## cubic Ba3SnO (100)/tetragonal CaMoO4 (001)
r²SCAN+rVV10 results
minimum interfacial distance: 2.62 angstrom
interface dipole: -1.38 eV

## P63mc MoN(10-10) on R-3m NaLuS2(10-14)
r²SCAN+rVV10 with HSE06 band edges results
remark: this method failed a lab check: a barrier's change between two metals on one substrate
ΦBn: 0.84 eV
ΦBp: 2.41 eV

## SiGe covered by Si3N4
r2SCAN results
remark: a learned potential made the glass; this method failed its lab check
density of the dielectric: 2.773 g cm⁻³
gate dielectric optical permittivity ε_opt: 3.871

## cubic CoSi (110)/cubic BP (110)
r²SCAN+rVV10 results
minimum interfacial distance: 1.93 angstrom
interface dipole: -0.31 eV